1. Ti2V2SSe7 (space group P3m1): r²SCAN+D3(BJ) lattice parameter a 3.388 Å, lattice constant c 25.25 Å, crystal density 5.175 g/cm^3, mean nearest-neighbour distance 2.507 Å
2. tetragonal Co2NiGa (space group P4/mmm), moments alternating up-down-up-down: DFT-LDA average DOS within approximately ±0.4 eV of the Fermi level 1.605 states/eV per atom, max. atomic spin moment ms 0.589 Bohr magnetons, total energy relative to the calculation initialised with parallel magnetic moments 46.29 meV per Co atom
3. tetragonal CaCoNiGe2 (space group I-4m2), -3% (001) biaxial strain, out-of-plane dimension fixed: DFT-LDA net magnetization 0.0 Bohr magnetons per atom
4. orthorhombic Zr3Co4Si4 (space group Immm), -0.8% biaxial strain parallel to (001): DFT (r2SCAN) longest Si–X distance (X = first-shell neighbor) 2.777 Å, strain along the (001) plane normal 0.495 %
5. orthorhombic Ta4Mo3Ir (space group Pmmm), +0.8% biaxial strain parallel to (001): DFT (r2SCAN) atomic volume 17 Å³ per atom
6. tetragonal Pb6SiGeO2 (space group P4/mmm), cell parameters taken from Ca6SiGeO2: hybrid DFT (HSE06) compression modulus 116 GPa
7. hexagonal ordered YAs0.5Sb0.5 (space group P-6m2): DFT (r2SCAN) average DOS within approximately ±0.4 eV of the Fermi level 0.141 states/eV per atom, energy relative to the ordered P63/mmc structure 36.20 meV per atom
8. monoclinic Mg2CdZnTe4 (space group Pm): MN12-SX calculated Eg^dir 2.116 eV
9. triclinic C2H6N10S2 (space group P-1), pressurized to 3 GPa: HSE06+D3(BJ) calculated bandgap energy 3.2 eV
10. rhombohedral BaTl2Se2O8 (space group R-3m): HISS+SOC atomic volume 17 Å³ per atom
11. tetragonal BaRu2SiP (space group I4mm): DFT (PBEsol) average DOS within approximately ±0.2 eV of the Fermi level 0.395 states/eV per atom
12. ZrTiMn2Cu8Ga4 (space group I4/mmm): DFT (PBEsol) average DOS within approximately ±0.4 eV of the Fermi level 0.382 states/eV per atom, spin polarization near the Fermi level 11.37 %, max. atomic spin moment ms 3.526 Bohr magnetons
13. TiSiSe (space group P4/nmm), on the lattice of ZrSiSe: PET-OMAD-S (machine-learned potential) wavenumber of the lowest-lying optical phonon at the Brillouin zone centre (negative if imaginary) 100.1 cm⁻¹
14. orthorhombic ZrTiMo2Si2 (space group Pmn21): MS0 (remark: doubtful: it includes the strain energy of another functional's geometry) E_form -0.6 eV per atom
15. trigonal elemental sulfur (S) (space group P3221), +4.5% biaxial strain parallel to (11-20): GW (G0W0 from r²SCAN) calculated bandgap energy 3.6 eV [measured: unstrained S (native sulfur, Fddd): band gap = 2.6 eV (approximate)]
16. trigonal LaEu2Al6Ge6 (space group P-31m): DFT (PBEsol) calculated bandgap energy 0.0 eV